{"compound": "gas-phase reaction AlH2(EtCp) → AlH2(cyclo[C(CH2)CHCHCHCH]) + CH3", "method": "a collision-limit estimate on ωB97M-V//PBE0-D3(BJ) with Lindemann falloff", "remark": "not checked against measurements", "log10(k_max / s⁻¹) at 300 °C in 100 Pa N2, with k_max an upper bound on the rate constant": -11.0}
{"compound": "gas-phase reaction MoO2Br2 + Si(OH)(CH3)(OSiH3)2 → MoO2(OSi(CH3)(OSiH3)2)Br + HBr", "system": "second reactant: a molecular model of a silanol beside a methyl; surface modeled: a low-k organosilicate", "method": "transition-state theory with Eckart tunneling on PBE0-D3(BJ)//ωB97X-D3(BJ)", "remark": "not checked against measurements", "log10 of the high-pressure-limit rate constant (cm³ molecule⁻¹ s⁻¹) at 100 °C": -20.4, "log10 of the high-pressure-limit rate constant (cm³ molecule⁻¹ s⁻¹) at 200 °C": -19.8, "log10 of the high-pressure-limit rate constant (cm³ molecule⁻¹ s⁻¹) at 300 °C": -19.3, "log10 of the high-pressure-limit rate constant (cm³ molecule⁻¹ s⁻¹) at 400 °C": -18.9}
{"compound": "polar orthorhombic HfO2 doped with 25% Zr (cation-site basis), dopant-ordered by filling adjacent cation planes perpendicular to the Pca2_1 c axis in turn", "system": "Hf24Zr8O64 cell at zero stress, coherent polarization reversal along the Pbcm pathway, O ions moving across the cation planes", "method": "r2SCAN+rVV10", "volume per cation site (TS) [Å3]": 32.44, "theoretical bandgap energy (at the transition state) [eV]": 4.78}
{"compound": "the gas-phase dissociative electron attachment e⁻ + CrCl2 → CrCl⁻ + Cl", "method": "CCSD(T)//ωB97X-D3(BJ)", "remark": "not checked against measurements; a ground state's spin is unsure", "0 K thermochemical threshold energy [eV]": 2.81}
{"compound": "H2 adsorbed on fluorinated rutile TiO2(110), with 5.2 terminal F and 5.2 bridging F per nm²", "system": "coverage 0.87 per nm², intact", "method": "r2SCAN+rVV10", "remark": "the surface is metastable, as it has a lower form", "E_def(surface) [eV]": 0.00, "deformation energy of the adsorbate [eV]": 0.00, "ΔE_int of the deformed adsorbate and slab [eV]": -0.06, "adsorption energy contribution from nonlocal vdW correlation [eV]": -0.04, "ΔZPE of adsorption [eV]": 0.04, "highest harmonic wavenumber of the adsorbate [cm^-1]": 4403}
{"compound": "Ruddlesden-Popper Sr3Ti2O7 with Sr-site Ca substitution (x = 4/2 per formula unit)", "system": "lowest arrangement found, stress-free, space group Cmc21, the ideal Ruddlesden-Popper cell's axes a ≤ b", "method": "DFT-LDA", "remark": "not checked against measurements", "unit cell parameter a [Å]": 3.838, "unit-cell edge length b [Å]": 3.838, "c lattice parameter [Å]": 19.072, "cell volume per formula unit [Å3]": 140.44, "average cation–anion–cation bond angle between linked octahedra [°]": 165.6, "max(abs(α − 90°), abs(β − 90°), abs(γ − 90°)) [°]": 0.6}
{"compound": "isolated Cl⁰–Ga⁰ atom pair", "system": "lowest electronic state found, relative to the separated-atom limit", "method": "scalar-relativistic Hartree-Fock", "remark": "not checked against measurements", "pair interaction energy at an interatomic distance of 1.1 Å [eV]": 53.05, "pair interaction energy at an interatomic distance of 1.2 Å [eV]": 34.35, "pair interaction energy at an interatomic distance of 1.3 Å [eV]": 21.41, "pair interaction energy at an interatomic distance of 1.4 Å [eV]": 12.55, "pair interaction energy at an interatomic distance of 1.5 Å [eV]": 6.572, "pair interaction energy at an interatomic distance of 1.6 Å [eV]": 2.607}
{"compound": "outward diffusion of H at the Al-terminated γ-TiAl(110) surface", "system": "indices of the four-atom cell, 1.5 H atoms/nm², from its most stable site 2.15 to 4.3 Å deep to that up to 2.15 Å deep, no tunneling", "method": "BEEF-vdW + harmonic transition-state theory on rescaled rev-vdW-DF2 geometries and vibrations", "remark": "not checked against measurements", "base-10 logarithm of the rate constant in s⁻¹ at 200 °C": 11.5, "base-10 logarithm of the rate constant in s⁻¹ at 300 °C": 11.8, "base-10 logarithm of the rate constant in s⁻¹ at 400 °C": 12.1}